Calculated properties

Task: estimate the PBEsol result for BaSrZn2SiSn (space group P3m1) (remark: doubtful).
Answer: polarization-averaged intraband plasma energy 2.263 eV, ωp (basal plane) 2.698 eV, free-carrier plasma energy in the c direction 0.895 eV and ρλ along the c-axis 190.3 10⁻¹⁶ Ω m²

Q: What does rVV10 give for Mo2ReSSe5 (space group Cm)?
A: The lowest ω_opt(Γ) (< 0 if imaginary) is 56.19 1/cm.

Task: estimate the HSE06 result for RhPtZnIn (space group Pmmm, no. 47).
Answer: electronic density of states near the Fermi level (within about 0.2 eV) 0.183 states/eV per atom, mean Fermi velocity ⟨vF⟩ 8.687 10⁵ m/s, Voigt–Reuss–Hill shear modulus 71.07 GPa, Hill Young's modulus EH 187.9 GPa, νH 0.322 and longitudinal wave velocity of the polycrystalline aggregate 4.587 km/s

Task: estimate the r2SCAN result for TaNbSiC₃ (space group P3m1, no. 156).
Answer: lowest ω_opt(Γ) (< 0 if imaginary) 78.29 1/cm

Task: estimate the PBEsol result for CsBaCO₃F (space group P6̄m2, no. 187).
Answer: heat of formation -2.48 eV atom⁻¹

Q: What does SevenNet-l3i5 (machine-learned potential) give for MoB₄ (space group P6₃/mmc, no. 194)?
A: The V/N is 8.3 Å^3/atom.

Task: estimate the PET-MAD-S 1.6 (machine-learned potential) result for ZnSiN₂ (space group P3m1, no. 156).
Answer: heat of formation -0.68 eV atom⁻¹

Q: What does r²SCAN+SOC give for NbW3 (space group P42/mmc)?
A: The electronic density of states near the Fermi level (within about 0.2 eV) is 0.613 states/eV per atom.

Task: estimate the MACE-MPA-0 (machine-learned potential) result for LiCd₂AlO₄ (space group I4̄2m, no. 121).
Answer: lowest ω_opt(Γ) (< 0 if imaginary) 106.5 1/cm

Task: estimate the LDA (VWN) result for Mg2Cu3P (space group R-3m).
Answer: electronic density of states near the Fermi level (within about 0.2 eV) 0.264 states/eV per atom

Q: What does DD-RSH-CAM give for SICl (space group P1, no. 1) (with the lattice vectors of SeICl)?
A: The calculated Eg^dir is 3.261 eV.

Q: What does HSE06 give for Cu3Au-type TiIr₃ (under 10 GPa pressure)?
A: The electronic density of states near the Fermi level (within about 0.2 eV) is 0.469 states/eV per atom and the mean Fermi velocity ⟨vF⟩ is 5.951 10⁵ m/s.

Q: What does LDA give for Ti₂IrSi₃ (space group P4/mmm, no. 123)?
A: The electronic density of states near the Fermi level (within about 0.2 eV) is 0.531 states/eV per atom.

Q: What does HSE06 give for In₄N₂PSb (space group P3m1, no. 156) (remark: without LO-TO splitting)?
A: The highest optical phonon frequency at Γ is 514 1/cm.

Task: estimate the HSE06 result for RbNaCdS₂ (space group I4̄m2, no. 119).
Answer: heat of formation -1.00 eV atom⁻¹

Q: What does PET-OMat-S (machine-learned potential) give for TaVMn (space group Imma, no. 74)?
A: The V/N is 14.2 Å^3/atom.

Task: estimate the rVV10 result for Sn₂TiS₂Se₄ (space group P3̄m1, no. 164) (remark: doubtful: the gap is so narrow that the bands may be crossed or inverted).
Answer: calculated Eg^dir 0.127 eV

Task: estimate the PBEsol+DMFT result for Rb₂PdS₂ (space group Immm, no. 71).
Answer: maximum dynamically screened moment of a d shell in the paramagnetic state 0.000 Bohr magnetons and instantaneous d-shell moment (maximum over sites) 0.789 Bohr magnetons

Task: estimate the r2SCAN result for Ir2Ag (space group I4/mmm).
Answer: density 17.79 g cm⁻³, average nearest-neighbour interatomic distance 2.653 Å, lattice constant a 2.740 Å, lattice constant c 12.24 Å and mean distance between the silver site and the 12 closest atoms 2.861 Å

Q: What does HSE06 give for YZnSn₂ (space group P4/nmm, no. 129) (+1% biaxial strain parallel to (001))?
A: The calculated electronic band gap is 0.00 eV.

Q: What does HSE06 give for Rh₂Sb (space group P6₃/mmc, no. 194) (remark: doubtful: it includes the strain energy of another functional's geometry)?
A: The heat of formation is -0.21 eV atom⁻¹.

Q: What does PBEsol give for W₃Rh (space group Pm3̄n, no. 223)?
A: The bulk elastic modulus is 316 GPa.

Experiment gives unstrained Mg2SiO4 (Pnma) a static permittivity of 6.22.
Task: estimate the r2SCAN result for Mg₂SiO₄ (space group P3̄m1, no. 164) (+3.6% uniaxial strain parallel to [112̄0]).
Answer: static dielectric constant 8.8

Task: estimate the rVV10 result for TeAsI (space group P3m1, no. 156).
Answer: lowest ω_opt(Γ) (< 0 if imaginary) 64.05 1/cm, directionally averaged lattice thermal conductivity κL at 300 K 2.803 W/(m K), κph(300 K) perpendicular to the c axis 3.711 W/(m K) and average lattice thermal conductivity of the isotopically pure crystal at 300 K 2.815 W/(m K)

Task: estimate the HSE06 result for Na₄GaI₅ (space group I4/m, no. 87).
Answer: electron band mass 0.36 m_e

Task: estimate the PBEsol result for CoBiSe (space group Pmn2₁, no. 31).
Answer: bulk elastic modulus 109 GPa

Q: What does r2SCAN give for Na₃NbS₂Se₂ (space group Fmm2, no. 42)?
A: The V/N is 24.6 Å^3/atom.

Task: estimate the r2SCAN result for HfZr5C3N3 (space group P3m1) (on the lattice of HfNb5C3N3).
Answer: electronic density of states near the Fermi level (within about 0.4 eV) 0.217 states/eV per atom

Q: What does LMBJ give for Mg3HgS4 (space group P-43m)?
A: The hole effective mass (harmonic mean over directions) is 0.749 m_e.

Task: estimate the r2SCAN result for Ba₄SrTe₅ (space group R3̄m, no. 166) (ε = +3.6% along [0001], all other strain components zero) (remark: without LO-TO splitting).
Answer: highest optical phonon frequency at Γ 141 1/cm

Task: estimate the PBEsol result for Ta₂AsP (space group Pmc2₁, no. 26).
Answer: heat of formation -0.70 eV atom⁻¹

Task: estimate the r²SCAN+D3(BJ)-ATM result for SrInGaSnO₆ (space group R3, no. 146) (with the lattice vectors of SrAlInSnO₆).
Answer: lowest ω_opt(Γ) (< 0 if imaginary) 134.0 1/cm, one-third of the trace of the high-frequency dielectric tensor 4.007, directionally averaged long-wavelength refractive index 2.002 and refractive index difference ne − no -0.027